{"compound": "C7H4NiO2S7", "space_group": "C2/c", "system": "at 4 GPa", "method": "r²SCAN", "calculated smallest direct gap [eV]": 0.482}
{"compound": "KBrF6", "space_group": "No. 166", "method": "SevenNet-l3i5 (machine-learned potential)", "formation energy [eV/atom]": -1.56}
{"compound": "LiHfPtGa", "space_group": "F-43m", "method": "HSE", "calculated band gap [eV]": 1.82}
{"compound": "Ni3AuCu2", "space_group": "P6/mmm", "method": "PET-OMat-S (machine-learned potential)", "bulk modulus [GPa]": 133}
{"compound": "WTiGe", "space_group": "No. 129", "method": "LDA", "calculated band gap [eV]": 0.00}
{"compound": "Zn4Cu3Ag", "space_group": "No. 123", "system": "+1.5% uniaxial strain along [001], other dimensions held", "method": "r²SCAN-L", "density of states within about 0.2 eV of the Fermi level [states/eV per atom]": 0.253}
{"compound": "Ga3Fe7", "space_group": "No. 12", "method": "r²SCAN+rVV10", "volume [Å³/atom]": 12.2}
{"compound": "PbMn3Ge2", "space_group": "No. 191", "method": "LDA", "elastic constant C13 [GPa]": 85.20, "elastic constant C33 [GPa]": 266.3, "elastic constant C44 [GPa]": 86.24, "largest spin moment on one atom [μB]": 1.871, "magnetocrystalline anisotropy per volume (positive for an easy axis) [MJ/m³]": -1.608, "orbital moment of the most magnetic element [μB]": 0.021}
{"compound": "Hf2NaCl6", "space_group": "No. 162", "method": "LDA", "formation energy [eV/atom]": -1.76}
{"compound": "Cu4Co3Fe3", "space_group": "No. 156", "method": "r²SCAN", "density [g/cm³]": 8.721, "mean distance to the nearest neighbour [Å]": 2.489, "lattice constant a [Å]": 2.505, "lattice constant c [Å]": 20.96, "mean distance from the Cu site to its 12 nearest neighbours [Å]": 2.532}
{"compound": "NbZrCAs", "space_group": "No. 164", "system": "P-3m1 order with 15% unlike pairs", "method": "r²SCAN-L", "remark": "doubtful: it includes the strain energy of another functional's geometry", "energy relative to the P-3m1 order with 10% unlike pairs [meV/atom]": 26.38}
{"compound": "t-HfO2", "system": "-1.6% uniaxial strain along [110]", "method": "r²SCAN", "energy relative to the unstrained cell [meV/atom]": 4.384, "uniaxial stress, positive in tension [GPa]": -7.731}
{"compound": "NbVS2Se2", "space_group": "No. 164", "method": "LDA", "remark": "doubtful: it includes the strain energy of another functional's geometry", "formation energy [eV/atom]": -1.00}
{"compound": "V2La", "space_group": "No. 191", "method": "GGA-PBEsol", "remark": "not the ground state; doubtful", "formation energy [eV/atom]": 0.75}
{"compound": "Sr4Ga3Ge", "space_group": "Pmm2", "method": "SevenNet-0 (machine-learned potential)", "formation energy [eV/atom]": -0.51}
{"compound": "Cu2Nb", "space_group": "No. 227", "method": "r²SCAN", "elastic constant C44 [GPa]": 69.11, "largest spin moment on one atom [μB]": 0.928, "Poisson's ratio (Hill average)": 0.319, "longitudinal speed of sound in a polycrystal [km/s]": 5.548, "transverse speed of sound in a polycrystal [km/s]": 2.861, "elastic Debye temperature [K]": 398.8}